{"compound": "an adatom of Si on free-standing monolayer InSe", "method": "r2SCAN+rVV10", "remark": "such values missed their lab check", "transition level ε(+1/+2) measured from the VBM [eV]": 0.23, "transition level ε(+1/+2) measured down from the CBM [eV]": 1.84, "defect level ε(+2/+1) with respect to the vacuum level [eV]": -6.04}